RPBE gives H adatom on clean IrO2(110) (surface coverage 0.83 /nm²) (remark: the thin slab distorts) a minimum H-O distance between adsorbate H and surface O of 0.97 Å. r²SCAN+rVV10 gives atomic H adsorbed on bare anatase TiO2(101) (surface coverage 0.86 /nm²) (remark: a self-trapped state could be lower; the gap nearly closes, so it's sensitive to the cell and method) a minimum H-O distance between adsorbate H and surface O of 0.97 Å. r²SCAN+rVV10 gives atomic H adsorbed on hydroxylated wurtzite ZnO(10-10), with 3.0 terminal OH, 3.0 bridging OH and 3.0 H2O per nm² (coverage 0.75 per nm²) (remark: a self-trapped state could be lower; the gap nearly closes, so it's sensitive to the cell and method) a minimum H-O distance between adsorbate H and surface O of 0.97 Å.